Computed values

## Rb2Ag4S3 (C2/m, No. 12), Sb(S) defect (site 3 of 3), 1/12 substitution
DFT (r2SCAN) results
cell length a: 18.16 angstrom
b-axis lattice constant: 4.293 angstrom
c-axis lattice parameter: 12.18 angstrom
avg. dopant–NN distance (3 neighbors): 2.699 angstrom
change in average atomic volume: 3.103 %

## YScAgCu, (110) film, about 10 Å thick
DFT-PBEsol results
cell length a: 4.826 angstrom
b-axis lattice constant: 6.824 angstrom
average nearest-neighbor distance: 2.737 angstrom
z_max − z_min of the atomic positions: 7.856 angstrom

## KBaTa2O6 (I4/mmm, No. 139), N(O) defect, 1/18 substitution
DFT (r2SCAN) results
cell length a: 5.723 angstrom
c-axis lattice parameter: 8.085 angstrom
avg. dopant–NN distance (2 neighbors): 1.958 angstrom
change in average atomic volume: 0.231 %

## FrRb4H5 (Immm, No. 71)
hybrid DFT (HSE06) results
cell length a: 4.322 angstrom
b-axis lattice constant: 6.166 angstrom
c-axis lattice parameter: 21.69 angstrom
volumetric mass density: 3.275 g/cm^3
average nearest-neighbor distance: 3.002 angstrom
separation of the closest pair of atoms: 2.967 angstrom

## YScPt (P31m), Ti substituting for Y, 1 in 9
DFT (r2SCAN) results
cell length a: 7.045 angstrom
c-axis lattice parameter: 4.639 angstrom
avg. dopant–NN distance (15 neighbors): 3.309 angstrom
change in average atomic volume: -1.738 %

## Ta2O5 (Cmmm, No. 65)
DFT (r2SCAN) results
cell length a: 3.846 angstrom
b-axis lattice constant: 13.05 angstrom
c-axis lattice parameter: 3.865 angstrom

## cubic perovskite BaMoO3, Ca(Mo) defect, 1/8 substitution
DFT (r2SCAN) results
cell length a: 4.072 angstrom
avg. dopant–NN distance (6 neighbors): 2.178 angstrom
change in average atomic volume: 2.552 %

## Mo2CoNi2Si4 (P-3m1, No. 164)
DFT (r2SCAN) results
cell length a: 3.776 angstrom
c-axis lattice parameter: 10.07 angstrom
volumetric mass density: 6.413 g/cm^3
average nearest-neighbor distance: 2.339 angstrom
separation of the closest pair of atoms: 2.266 angstrom